Simulation summary

Task: estimate the SevenNet-0+D3(BJ) (machine-learned potential) result for tetragonal CH4N2O (P4/nmm, No. 129).
Answer: G_VRH 6.22 GPa, modulus of elasticity (Hill average) 17.06 GPa, second-order elastic constant C11 35.55 GPa, second-order elastic constant C12 13.44 GPa, second-order elastic constant C13 14.39 GPa and second-order elastic constant C33 44.88 GPa

Q: What does WC give for Ta5Ru (C2/m) (-1.5% biaxial strain in the (001) plane)?
A: The density of states within about 0.2 eV of the Fermi energy is 0.712 states/eV per atom.

Task: estimate the r²SCAN0 result for monoclinic Cu4PbCaO6 (P21/m, No. 11) (remark: doubtful: the k-points may have missed a band edge, or a crossing of bands).
Answer: calculated smallest direct gap 0.780 eV

Q: What does DFT-PBEsol give for Hg3ZnS2Te2 (P3m1) (remark: without LO-TO splitting)?
A: The ω_max(Γ) is 299 cm^-1.

Task: estimate the PET-OMat-S (machine-learned potential) result for monoclinic Sn8IrPdLa4 (Cm, No. 8).
Answer: volume 27.3 Å³ per atom

Task: estimate the PBEsol+DMFT result for NiCoSe3 (Cmc21).
Answer: long-time d-shell moment in the paramagnet (maximum over sites) 0.252 μ_B, highest instantaneous on-site magnetic moment of the d electrons 1.436 μ_B and quasiparticle mass enhancement factor m*/m_b 1.345

Q: What does r²SCAN+rVV10 give for rhombohedral CrF6 (R-3, No. 148) (remark: doubtful: two programs disagree under rev-vdW-DF2)?
A: The cell parameter a is 4.692 Å and the lattice constant c is 12.88 Å.

Task: estimate the DFT (LDA) result for hcp Nb (P63/mmc).
Answer: density of states within about 0.2 eV of the Fermi energy 1.329 states/eV per atom, Fermi velocity averaged over the Fermi surface 5.075 10⁵ m/s and total energy with respect to the body-centered cubic phase 326.7 meV atom⁻¹

Q: What does TM give for hexagonal Al3CuNiPdY3 (P-6, No. 174)?
A: The density of states within about 0.2 eV of the Fermi energy is 0.741 states/eV per atom.

Q: What does MACE-MPA-0 (machine-learned potential) give for orthorhombic ordered Ta0.5Nb0.5Co3 (Pmm2, No. 25) (remark: without LO-TO splitting)?
A: The ω_max(Γ) is 243 cm^-1.

Q: What does DFT-PBEsol give for hexagonal TiO2 (P6222, No. 180) (P6222 before optimization)?
A: The total energy with respect to the P63/mmc structure is 8.61 meV atom⁻¹.

Q: What does DFT (r2SCAN) give for tetragonal Mo4W4Ta (I4/mmm, No. 139)?
A: The second-order elastic constant C33 is 513.1 GPa, the second-order elastic constant C44 is 122.2 GPa, the ν_VRH is 0.292, the isotropic aggregate V_P is 5.603 km s⁻¹, the polycrystalline transverse sound velocity is 3.036 km s⁻¹ and the elastic-constant Debye temperature T_D is 400.5 K.

Task: estimate the hybrid DFT (HSE06) result for monoclinic PtMnSe3S (Pm, No. 6) (moments aligned in the same direction).
Answer: net magnetization 0.52 μ_B/atom

Task: estimate the DFT (r2SCAN) result for Cr3GaHfSe8 (R3m) (spins parallel).
Answer: volume 22.6 Å³ per atom

Q: What does DFT-PBEsol give for rhombohedral NbLi3S3Se (R3m, No. 160) (remark: doubtful)?
A: The hole effective mass (harmonic mean over directions) is 2.023 m0.

Q: What does RPA@r²SCAN give for beta-O (R-3m, No. 166) (remark: doubtful: it includes the strain energy of another functional's geometry)?
A: The total energy with respect to the C2/m structure is 2.45 meV atom⁻¹.

Task: estimate the vdW-DF-cx result for monoclinic PdIr5 (Pm, No. 6) (pressurized to 4 GPa).
Answer: density of states within about 0.2 eV of the Fermi energy 1.283 states/eV per atom

Q: What does AM05 give for BaSrScHfO6 (F-43m) (remark: doubtful: it includes the strain energy of another functional's geometry)?
A: The enthalpy of formation is -3.27 eV atom⁻¹.

Q: What does hybrid DFT (HSE06) give for MgCd2Hg2Te5 (Imm2) (+4.5% biaxial strain in the (001) plane)?
A: The calculated VBM–CBM gap is 0.77 eV.

Task: estimate the MACE-MPA-0 (machine-learned potential) result for rhombohedral PdCo2Fe5 (R3m, No. 160).
Answer: enthalpy of formation 0.06 eV atom⁻¹

Q: What does DFT (r2SCAN) give for trigonal BaSi2 (P-3m1, No. 164) (ε_biax = +0.75% in the (11-20) plane)?
A: The density of states within about 0.2 eV of the Fermi energy is 0.276 states/eV per atom, the Fermi velocity averaged over the Fermi surface is 5.684 10⁵ m/s, the elastic strain energy is 0.818 meV atom⁻¹ and the average in-plane stress (tensile positive) is 0.823 GPa.

Task: estimate the TM result for hexagonal Ru6MoCr (P-6m2, No. 187).
Answer: density of states within about 0.2 eV of the Fermi energy 1.077 states/eV per atom

Task: estimate the r²SCAN+rVV10 result for monoclinic Pb3Sn3Se2Te4 (Cm, No. 8) (remark: doubtful).
Answer: hole effective mass (harmonic mean over directions) 0.074 m0

Q: What does hybrid DFT (HSE06) give for InGa3Sb2As2 (P3m1) (+2.4% uniaxial strain along [1-100])?
A: The calculated VBM–CBM gap is 0.00 eV.